Calculated properties

formula & space group & system & functional & remark & result \\
\hline
Z-phase TaCrN & P4/nmm & (101) surface, 11.1 Å film & TM & - & average DOS within approximately ±0.2 eV of the Fermi level 0.493 states/eV per atom \\
Sc₅GeS₄ & I4/m & - & optB86b-vdW & - & average DOS within approximately ±0.2 eV of the Fermi level 0.455 states/eV per atom \\
Fe₄Ni₅ & I4/mmm & - & HISS & - & average DOS within approximately ±0.2 eV of the Fermi level 0.264 states/eV per atom; spin polarisation of the electronic states near the Fermi level -22.82 %; maximum spin magnetic moment on a single atom 3.231 Bohr magnetons \\
1T-TiTe₂ & P3̄m1 & - & LDA (VWN) & - & average DOS within approximately ±0.4 eV of the Fermi level 0.555 states/eV per atom \\
TlInF3 & C2/m & (110) surface, 4.2 Å film & vdW-DF-cx & - & ionisation energy 6.38 eV \\
WRh₂ & I4₁/amd & - & HSE06 & - & average DOS within approximately ±0.4 eV of the Fermi level 0.507 states/eV per atom \\
Nb4RhPt3 & P4/mmm & - & r2SCAN+SOC & - & average DOS within approximately ±0.4 eV of the Fermi level 0.664 states/eV per atom \\
TiNbAlC & P-3m1 & W substituting for Ti, 1 in 8 & PBEsol & doubtful & energy of substitution 0.71 eV \\
Sc₂Te₃ (001) & Fddd & film 6.1 angstroms in thickness & PBEsol & - & electron affinity χ 4.27 eV \\
Sn₄S₃Se₅ & P3m1 & I incorporated on the Se sublattice (I(Se)) (site 2 of 5), 1 of 15 replaced & PBEsol+D3 & doubtful: it includes the strain energy of another functional's geometry & energy of substitution -0.17 eV \\
RbScFeCl₆ & P312 & neutral interstitial Rb (Rbᵢ), 27-site supercell & HSE06 & - & computed largest eigenvalue gap in the neighborhood of the Fermi level 1.567 eV; computed energy separation between the highest filled and lowest empty states 1.329 eV; total spin magnetic moment of the cell 11 Bohr magnetons; maximum spin magnetic moment on a single atom 3.357 Bohr magnetons \\
In₃Al₂AsSb₄ (100) & I4̄m2 & film 4.5 angstroms in thickness & r2SCAN & - & surface energy σ 0.43 J m-2 \\